Simulation summary

LAK run on O vacancy in a stack of amorphous SiO2 sandwiched between Mo(110) electrodes, with an excess of 1.8 O per nm², site in the amorphous SiO2 film with 2 Si bonds, 3.6 Å from the electrode's outermost plane at interface 2, 8.9×10¹³ cm⁻² (remark: one site in one model; includes a wider rearrangement of the stack; another form of the defect shifts it differently; only its sign was checked against measurements) finished: Δφ_bn (positive if EWF rises) = 0.03 eV
GGA-PBEsol run on Al_Zr in the TiN(001)/m-ZrO2(010)/TiN(001) stack, d = 2.4 Å from the electrode's outermost plane, interface 1, 1 N + 6 O coordination, 9.2×10¹³ cm^-2 (remark: one site in one model; the oxide holds a little charge at the Fermi level; only its sign was checked against measurements) finished: Δφ_bn (positive if EWF rises) = 0.11 eV
GGA-PBEsol run on interstitial Cl atom in a stack of amorphous Al2O3 between two Mo(110) electrodes, with 6.2 excess O atoms per nm², 2.2 angstrom from the electrode's outer atomic plane at interface no. 1, 8.9×10¹³ per square centimetre (remark: one site in one model; includes another atom's leaving its site; another form of the defect shifts it differently; only its sign was checked against measurements) finished: Δφ_bn (positive if EWF rises) = 0.34 eV
GGA-PBEsol run on O on N's site in a stack of amorphous HfO2 and amorphous SiO2 between TiN(001) electrodes with 1.7 more O per nm², in the electrode's outer plane at interface 1 (with the amorphous HfO2), at a site bonded to 5 Ti, 8.6×10¹³ per cm² (remark: one site in one model; only its sign was checked against measurements) finished: Δφ_bn (positive if EWF rises) = -0.04 eV
LAK run on interstitial O in a stack of amorphous HfO2 between TiN(001) electrodes, 3.2 Å inside the electrode from interface 1, 8.6×10¹³ per cm² (remark: one site in one model; only its sign was checked against measurements) finished: Δφ_bn (positive if EWF rises) = -0.01 eV
r²SCAN run on O substituting for C in a stack of amorphous HfO2 sandwiched between Ti3AlC(001) electrodes, within the electrode, d = 2.0 Å from interface 1, site with 6 Ti bonds, 7.2×10¹³ cm^-2 (remark: one site in one model; the oxide holds a little charge at the Fermi level; only its sign was checked against measurements) finished: Δφ_bn (positive if EWF rises) = -0.01 eV
LAK run on N substituting for O in a stack of amorphous Al2O3 sandwiched between TaN(001) electrodes, d = 2.1 Å from the electrode's outermost plane, interface 1, 2 Al + 1 Ta coordination, 8.0×10¹³ cm^-2 (remark: one site in one model; only its sign was checked against measurements) finished: Δφ_bn (positive if EWF rises) = 0.29 eV
GGA-PBEsol run on H_O in orthorhombic Hf0.5Zr0.5O2 between TiN(111) electrodes with 5.6 extra O per nm², d = 1.9 Å from the electrode's outermost plane, interface 1, 2 Hf + 3 Ti coordination, 6.3×10¹³ cm^-2 (remark: one site in one model; the oxide holds a little charge at the Fermi level; only its sign was checked against measurements) finished: Δφ_bn (positive if EWF rises) = 0.08 eV
HSE run on Si on Ru's site in a stack of amorphous SiO2 between Ru(0001) electrodes with 1.1 more O per nm², in the electrode's outer plane at interface 1, at a site bonded to 1 O + 9 Ru, 10.5×10¹³ per cm² (remark: one site in one model; run without spin; only its sign was checked against measurements) finished: Δφ_bn (positive if EWF rises) = 0.20 eV
GGA-PBEsol run on interstitial H atom in a stack of amorphous HfO2 between two W(110) electrodes, with 6.2 excess O atoms per nm², N = 8.8×10¹³ cm⁻², inside the electrode at 3.8 Å from interface 1 (remark: one site in one model; only its sign was checked against measurements) finished: Δφ_bn (positive if EWF rises) = 0.00 eV
GGA-PBEsol run on an O vacancy in a stack of amorphous HfO2 between Ru(0001) electrodes, 2.2 Å from the electrode's outer plane at interface 1, at a site bonded to 3 Hf + 1 Ru, 10.5×10¹³ per cm² (remark: one site in one model; includes a wider rearrangement of the stack; only its sign was checked against measurements) finished: Δφ_bn (positive if EWF rises) = -0.18 eV
LAK run on interstitial F in a stack of orthorhombic Hf0.5Zr0.5O2 between W(001) electrodes with 6.0 more O per nm², 2.5 angstrom from the electrode's outer atomic plane at interface no. 1, 7.5×10¹³ per square centimetre (remark: one site in one model; the defect moves or rebonds away from this site; includes a wider rearrangement of the stack; only its sign was checked against measurements) finished: Δφ_bn (positive if EWF rises) = 0.18 eV
LAK run on O interstitial in an Pt(111)/amorphous HfO2/Pt(111) stack, 1.9 angstrom from the electrode's outer atomic plane at interface no. 2, 9.9×10¹³ per square centimetre (remark: one site in one model; includes a wider rearrangement of the stack; run without spin; only its sign was checked against measurements) finished: Δφ_bn (positive if EWF rises) = 0.49 eV
GGA-PBEsol run on interstitial N atom in a stack of amorphous SiO2 between two W(110) electrodes, with 1.8 excess O atoms per nm², 1.3 angstrom from the electrode's outer atomic plane at interface no. 1, 8.8×10¹³ per square centimetre (remark: one site in one model; only its sign was checked against measurements) finished: Δφ_bn (positive if EWF rises) = 0.14 eV
r²SCAN run on Al substituting for Ta in a stack of amorphous HfO2 sandwiched between TaN(001) electrodes, with 4.8 nm⁻² of excess O, in the interfacial atomic layer of the electrode at interface 1, 5 N and 1 O nearest neighbours, areal density 8.0×10¹³ cm⁻² (remark: one site in one model; only its sign was checked against measurements) finished: Δφ_bn (positive if EWF rises) = 0.02 eV
HSE run on Al substituting for N in a stack of amorphous SiO2 sandwiched between TiN(001) electrodes, with 1.7 nm⁻² of excess O, at interface 1, 2.0 Å from the electrode's outer plane, bonded to 5 Ti, 8.6×10¹³ per cm² (remark: one site in one model; the defect moves or rebonds away from this site; only its sign was checked against measurements) finished: Δφ_bn (positive if EWF rises) = -0.34 eV
HSE run on an O vacancy in a stack of amorphous Ta2O5 between TiN(001) electrodes, 3.9 Å from the electrode's outer plane at interface 1, in the amorphous Ta2O5, at a site bonded to 2 Ta, 8.6×10¹³ per cm² (remark: one site in one model; only its sign was checked against measurements) finished: Δφ_bn (positive if EWF rises) = 0.01 eV
LAK run on C vacancy in a stack of monoclinic HfO2(001) between TaC(001) electrodes, within the electrode, d = 4.4 Å from interface 1, site with 6 Ta bonds, 7.5×10¹³ cm^-2 (remark: one site in one model; only its sign was checked against measurements) finished: Δφ_bn (positive if EWF rises) = -0.01 eV